{"compound": "pristine C54-TiSi₂(001)", "system": "reaction [C4H7O]* + Hf(NMe2)4 → NMe2* + [C4H7O]Hf(NMe2)3* (Hf(NMe2)4 = tetrakis(dimethylamido)hafnium) at a full inhibitor layer of butanal (bound by butanal → C4H7O* + H*; 3.8 per nm²), less one molecule per cell,, supercell area 1.57 nm², p_gas = 10 Pa", "method": "transition-state theory on rev-vdW-DF2//r2SCAN+rVV10", "remark": "not checked against measurements; an unconfirmed saddle; the product can fall back, so it assumes a further step that takes 1 s; the slab has a lower form; with estimated vibrations", "log10(r_net / s⁻¹) per site at 150 °C, competing reactions neglected": -18.3, "log10(r_net / s⁻¹) per site at 250 °C, competing reactions neglected": -18.4, "log10(r_net / s⁻¹) per site at 350 °C, competing reactions neglected": -18.5}
{"compound": "uncovered (0001) face of ruthenium", "system": "C atom (in C9H10O3Ru; bonded to O and Ru, and to 3 Ru of the surface) of reacted tricarbonyl(2,3-dimethylbutadiene)ruthenium (split into C8H10O2Ru (on Ru) and CO (on Ru)), adsorbate coverage of 0.99 per nm²", "method": "r2SCAN+rVV10", "remark": "other products may be lower", "C-O bond distance [angstrom]": 1.26, "C-Ru bond distance [angstrom]": 2.05, "shortest C(adsorbate)–Ru(surface) bond length [angstrom]": 2.11, "largest C(adsorbate)–Ru(surface) bond distance [angstrom]": 2.36, "perpendicular height above the outermost heavy atom of the adsorbate-free substrate [angstrom]": 1.5}
{"compound": "amorphous indium gallium zinc oxide with an atomic ratio of In:Ga:Zn = 1:3:6", "system": "Zn atom (bonded to 4 O; to 5 O without the defect; 3.12 Å from the defect) at an O vacancy holding one H (charge -1; as H on metal; the missing O was bonded to 1 In, 1 Ga and 1 Zn; nearest metals Ga at 2.1 Å, Zn at 2.3 Å, Zn at 3.1 Å, In at 3.4 Å and Zn at 3.5 Å)", "method": "LAK on r2SCAN geometries", "remark": "such values missed their lab check; a learned potential made the glass; it may ionize in a larger cell; metals trap two of the electrons, and in HSE06 such forms are almost never as stable as charge +1", "⁶⁷Zn quadrupolar coupling constant C_Q [MHz]": 18.6}
{"compound": "an O vacancy in amorphous In-Zn oxide (In:Zn = 2:1)", "system": "168-atom sample no. 1", "method": "HISS", "remark": "a learned potential made the glass; not checked against measurements", "long-range migration enthalpy E_m from the ground-state site, q = +2 [eV]": 0.99}
{"compound": "pseudomorphic W/c-TaN(100) with a clean substrate surface", "method": "r2SCAN+rVV10", "remark": "this method missed its lab check on wetting; includes a change of the substrate itself; a soft, vacancy-free slab, unlike the real crystal; the slab's layers can slide, which moves energies by 0.2 eV", "energy cost per atom of growing monolayer 3 from strain-free bulk metal [eV]": 0.21}
{"compound": "rupture of the Si–N linkage upon OH⁻ attack on Si(OH)₂F–NHSiH₃ (a molecular model of silicon nitride) in aqueous media", "system": "3 additional explicit H₂O, etchant at 1 mol L⁻¹, associative reaction path", "method": "r2SCAN-D4/SMD//B3LYP-D4", "remark": "this method missed its lab check; in ωB97M-V/SMD it lies below a neighboring minimum, so is no barrier from that side", "G(TS3, H transfer) − G(isolated reactants) at 25 °C [kJ/mol]": 2.9}
{"compound": "COOH/RhAl(110) with mixed Al/Rh termination", "method": "rev-vdW-DF2", "d_min(O–Al), adsorbate O to surface Al [angstrom]": 1.90, "d_min(C–Rh), adsorbate C to surface Rh [angstrom]": 2.02, "d_min(C–Al), adsorbate C to surface Al [angstrom]": 2.50, "longest O–C bond in the adsorbed species [angstrom]": 1.33, "oxygen–hydrogen bond length in the adsorbate [angstrom]": 0.98}
{"compound": "SiOCH, modeled as methylated amorphous SiO₂ with 2.8 Si-CH₃ and 1.4 OH per nm²", "system": "MoCl5 adsorbed, simulation cell cross-section 1.45 nm²", "method": "transition-state theory on optB88-vdW//r2SCAN+rVV10", "remark": "not checked against measurements; one patch of a glass that a learned potential made; the slab may have a lower form", "k_B T² d ln k_des/dT for molecular desorption at 250 °C [eV]": 0.75, "log10(k_des/s⁻¹) for molecular desorption at 150 °C": 8.6, "log10(k_des/s⁻¹) for molecular desorption at 250 °C": 10.3, "log10(k_des/s⁻¹) for molecular desorption at 350 °C": 11.4, "log10(k_des/s⁻¹) for molecular desorption at 450 °C": 12.2}
{"compound": "zinc-blende GeSi", "system": "point defect Pb_Ge, modeled as ordered, uncharged defects at 1E20/cm³", "method": "r2SCAN + T-matrix and Boltzmann transport", "remark": "this method missed its lab check; the real, disordered material conducts heat much less well", "mean phonon scattering rate at 0.5 THz due solely to defect-induced IFC changes [ns⁻¹]": 0.0015, "mean phonon scattering rate at 1 THz due solely to defect-induced IFC changes [ns⁻¹]": 0.024, "mean phonon scattering rate at 1.5 THz due solely to defect-induced IFC changes [ns⁻¹]": 0.15, "mean phonon scattering rate at 2 THz due solely to defect-induced IFC changes [ns⁻¹]": 0.98, "mean phonon scattering rate at 3 THz due solely to defect-induced IFC changes [ns⁻¹]": 40, "mean phonon scattering rate at 4 THz due solely to defect-induced IFC changes [ns⁻¹]": 22}
{"compound": "monoclinic hafnium oxide", "space_group": "P2₁/c", "system": "point defect Wᵢ, charge +1, spin 1/2, about C1 symmetry, nucleus: Hf with 7 O at 2.04 to 2.26 Å, 4.94 Å from the atom with the most spin", "method": "PBEsol on HSE06 geometries", "Voronoi spin population of the atom [electrons]": 0.009}
{"compound": "elementary step IrI₂* → IrI* + I* on the Si-terminated (011) surface of IrSi (axes b < a < c)", "method": "r2SCAN+rVV10//rev-vdW-DF2", "remark": "this method puts whole depositions too far uphill", "reaction energy at infinite separation of the adsorbed species [eV]": 0.09}
{"compound": "4H-SiC", "system": "Er on C's site, 4H polytype, quasi-cubic (k) C site, charge +3, Er relaxed off the site, like an interstitial beside a vacancy", "method": "PBEsol", "remark": "from a small supercell, whose images affect the defect strongly", "shortest Er–Si distance among the neighbors of Er and of its initial site [angstrom]": 2.36, "distance r(Er–Si) to the 2nd nearest of the Si atoms adjacent to Er or to its site before relaxation [angstrom]": 2.39, "Er–C distance for the 2 nearest C atoms among the neighbors of Er and of its initial site [angstrom]": 2.41, "erbium–silicon separation for the 3rd to 4th closest Si atoms in the combined coordination environment of Er and its starting site [angstrom]": 2.73}
{"compound": "Si(110) with H termination away from the reaction site", "system": "reaction GeCl2(g) → GeCl2* (addition to dangling bonds; the Ge atom bridges the two sites) at two bonded surface atoms (bare Si and bare Si), periodic surface cell, 1.25 nm²", "method": "HSE06-D3(BJ)//r2SCAN+rVV10", "remark": "not checked against measurements; one of the step's bonds has already formed", "adsorption energy before reaction (negative if bound) [eV]": -1.06}
{"compound": "amorphous In-Zn-O with In:Zn = 1:3", "system": "O atom (bonded to 1 In and 3 Zn; 3.49 Å from the defect) at interstitial H (charge -1; as a hydroxyl; nearest metals Zn at 2.3 Å, Zn at 2.4 Å, Zn at 2.5 Å, Zn at 2.7 Å and Zn at 2.9 Å)", "method": "r2SCAN", "remark": "such values missed their lab check; a learned potential made the glass; it may ionize in a larger cell; metals trap two of the electrons, and in HSE06 such forms are almost never as stable as charge +1; includes a lasting rearrangement of the glass", "oxygen-17 quadrupolar coupling C_Q [MHz]": 2.43, "asymmetry parameter of the nuclear quadrupole interaction": 0.66}
{"compound": "slab model of the orthorhombic Pca21 ZrO₂ (001) surface (free-standing, 6 cation layers)", "system": "polar axis c, 1×2 cell, with 2 × (OH⁻ added on the positive face and H⁺ added on the negative face), doped with 2 N for O and 1 O vacancy per 53 Å² cell, dopants in the middle layers", "method": "r2SCAN+rVV10", "remark": "not checked against measurements; the doped film is only metastable; sensitive to the arrangement of H; its sign can depend on which middle layer the dopants took", "vacuum-level step change ΔΔE_vac (doped minus undoped, positive minus negative side of the polarisation) [eV]": 0.18}
{"compound": "bixbyite In2O3", "space_group": "Ia-3", "system": "C on O's site next to C on O's site, charge +2, atom: In with 4 O at 2.10 to 2.15 Å and 2 C at 2.27 Å, 2.3 Å from the defect", "method": "PBEsol ΔSCF on r2SCAN geometries", "remark": "such values missed their lab check, which had only other elements", "In 3d core-level shift relative to the same site in the perfect crystal [eV]": 1.08, "In 3d BE shift referenced to the mean over In sites in the pristine host [eV]": 1.09}
{"compound": "GaP (gallium phosphide)", "space_group": "F4̄3m", "system": "He in an interstitial site at the intrinsic (111) stacking fault, charge state 0, relative to its most stable bulk site", "method": "HSE06 on r2SCAN geometries (VASP)", "remark": "not checked against measurements", "relative defect energy ΔE at a site with 3 gallium and 3 phosphorus neighbours, 1.7 Å from the fault mid-plane on the anion-face side [eV]": -0.219}
{"compound": "AlClI₂(ads) → AlI₂(ads) + Cl(ads) on IrAl(110) with mixed Al/Ir termination", "method": "optB88-vdW//rev-vdW-DF2", "remark": "the same calculation in rev-vdW-DF2 missed its lab check; further bonds break past the saddle; the top lies below the separated reactants or products", "forward activation barrier from the adsorbed reactant [eV]": 0.78, "E_TS − E(gas-phase reactant) [eV]": -2.35}
{"compound": "RuAl(110) (clean surface)", "system": "W atom (in F4W; bonded to 4 F, and to Ru of the surface) of reacted WF6 (split into F4W (on Al and Ru) and 2 × F (on Al and Ru)), adsorbate coverage of 1.00 per nm²", "method": "r2SCAN ΔSCF on r2SCAN+rVV10 geometries", "remark": "its lab check passed, but had no case like this; its calibration, in a metal, may not carry over; other products may be lower; less sure for a transition metal in a compound", "BE(W 4f7/2) relative to the Fermi edge with single-line experimental calibration [eV]": 33.63}
{"compound": "BF₃* → BF₂* + F* on Ir(111)", "method": "harmonic transition-state theory on RPBE//rev-vdW-DF2", "remark": "the reactant is unbound in this method, so this means little", "log10 k_f(200 °C) in s⁻¹": -0.5, "log10 k_f(300 °C) in s⁻¹": 1.5, "log10 k_f(400 °C) in s⁻¹": 3.0}
{"compound": "reaction Al(C2H5)3* → Al(C2H5)2* + C2H5* on Al-terminated θ-CuAl2(001) precovered with 2.2 dmap per nm²", "system": "1.83 nm² cell, dmap: 1-dimethylamino-2-propoxide", "method": "RPBE//rev-vdW-DF2", "remark": "the surface itself rearranges; it may split as it lands; the layer rearranges into a higher form than its reference, and a lower one may exist; the reactant is unbound in this method, so this means little", "forward activation barrier from the adsorbed reactant [eV]": 1.01}
{"compound": "product adduct in the gas-phase ligand-exchange reaction of ZrF₄ with Si₂H₆ to give ZrHF₃ and SiH₃SiH₂F", "system": "singlet state", "method": "ωB97X-D3(BJ)", "entropy relative to the separated reactants at 298 K and 1 bar [J/(mol K)]": -134.3, "Hirshfeld group charge Q of the atoms originating from the first reactant [e]": -0.10}
{"compound": "InGaZnO₄ (IGZO)", "space_group": "P2/m", "system": "(Fᵢ + Al_Ga) complex, Ga and Zn ordered in rows, charge 0, spin 1/2, about C1 symmetry, nucleus: In with 6 O at 2.14 to 2.25 Å, 4.94 Å from the atom with the most spin", "method": "PBEsol on HSE06 geometries", "remark": "the sign means little, as η is near 1", "quadrupolar coupling constant C_Q of ¹¹⁵In [MHz]": -161}
{"compound": "diamond-cubic Ge", "space_group": "Fd-3m", "system": "Co on Ge's site, net spin 1 μB at charge 0 and 2 μB at charge -1", "method": "HISS", "remark": "may be a broken-symmetry spin state; depends on the cell's size; this method missed its lab check", "acceptor level (0/-1) above E_v [eV]": 0.17, "acceptor level (0/-1) below E_c [eV]": 0.89, "experiment": "Ge (Fd-3m): defect level above the valence band = 0.25 eV (for Co, 300 K, acceptor), defect level below the conduction band = 0.3 eV (for Co, acceptor)"}
{"compound": "Si-Br bond scission by HF in the halogen-etched Si model cluster Si(SiH₃)₃-Br in water", "system": "3 additional explicit H₂O, etchant at 1 mol L⁻¹, associative reaction path", "method": "ωB97M-V/SMD//B3LYP-D4", "remark": "this method missed its lab check; no saddle was found, so a constrained structure stands in for it", "ΔE_elec of the Si–Br bond-breaking transition state TS2 vs. separated reactants [kJ/mol]": -15.5}
{"compound": "Pt(111)/a-HfO₂/Pt(111)", "system": "Hf atom (bonded to 6 O at 2.05 to 2.44 Å and 2 Pt at 2.99 to 3.43 Å; 3.0 Å into the amorphous HfO2 from the electrode's outer plane) in a stack", "method": "LAK ΔSCF on r2SCAN geometries", "remark": "atoms' shifts narrowly missed their lab check; one small model of the interface; the stack has a lower, rebuilt form; the oxide's binding energies are probably too high", "Hf 4f binding-energy shift from gaseous HfF₄ (Fermi-level reference for the solid, vacuum-level reference for the gas) [eV]": -9.17}
{"compound": "wurtzite gallium nitride", "system": "point defect Oᵢ, most stable configuration of each charge state", "method": "HSE06", "remark": "the same atoms are lower as another defect; not checked against measurements", "ΔE^f (q = +1, E_F = E_v, hydrostatic, ΔV/V_0 = -1.5%) [meV]": 232, "ΔE^f (q = +1, E_F = E_v, hydrostatic, ΔV/V_0 = +1.5%) [meV]": -224, "formation enthalpy change of the defect in charge state +1 with -2% equibiaxial strain in the (001) plane, Fermi energy at the valence-band edge [meV]": 553, "formation enthalpy change of the defect in charge state +1 with +2% equibiaxial strain in the (001) plane, Fermi energy at the valence-band edge [meV]": -403, "change in defect formation energy at -1% strain under uniaxial stress along [100] for charge state +1, most favorable orientation, Fermi level at the VBM [meV]": 82, "change in defect formation energy at +1% strain under uniaxial stress along [100] for charge state +1, most favorable orientation, Fermi level at the VBM [meV]": -83}
{"compound": "amorphous indium gallium zinc oxide with an atomic ratio of In:Ga:Zn = 5:1:3", "system": "O vacancy (charge +1; the missing O was bonded to 2 In and 2 Zn; nearest metals Zn at 1.7 Å, In at 2.1 Å, In at 2.2 Å, Zn at 2.9 Å and Zn at 3.4 Å)", "method": "LAK on r2SCAN geometries", "remark": "not checked against measurements; a learned potential made the glass; the structure isn't a minimum in HSE06; it may ionize in a larger cell; this form is never the stable one in HSE06", "standard deviation of the complete electron paramagnetic resonance line shape from hyperfine coupling to indium, gallium and hydrogen nuclei [mT]": 142.4, "rms EPR linewidth ΔB_rms (whole pattern, In, Ga and H hyperfine structure, top-contributing nucleus left out) [mT]": 21.5, "PR_spin (fraction of cell, ≈170 atoms)": 0.083}
{"compound": "adsorbed H₂O on Si-terminated TaSi₂(101̄2)", "method": "rev-vdW-DF2", "remark": "this method missed its lab check on binding energies", "harmonic-oscillator adsorption free energy at 10 Pa, 200 °C [eV]": 0.65, "harmonic-oscillator adsorption free energy at 10 Pa, 300 °C [eV]": 0.86, "harmonic-oscillator adsorption free energy at 10 Pa, 400 °C [eV]": 1.07}
{"compound": "bcc tungsten", "system": "after r2SCAN structural relaxation", "method": "HSE06", "average Fermi velocity [×10⁵ m/s]": 11.5}
{"compound": "ZrNi₂Al₅ intermetallic", "space_group": "I4/mmm", "method": "TASK", "remark": "not checked against measurements", "ρ₀λ product along a (constant mean free path approximation) [×10⁻¹⁶ Ω m²]": 13.5, "ρ₀λ product along c (constant mean free path approximation) [×10⁻¹⁶ Ω m²]": 36.5, "directionally averaged resistivity–mean free path product, constant-λ approximation [×10⁻¹⁶ Ω m²]": 17.1}
{"compound": "gas-phase dissociative electron attachment e⁻ + SiEt(NMe2) → SiEt⁻ + NMe2", "method": "PBE0-D3(BJ)//ωB97X-D3(BJ)", "remark": "not checked against measurements", "thermochemical threshold at 0 K [eV]": 2.88}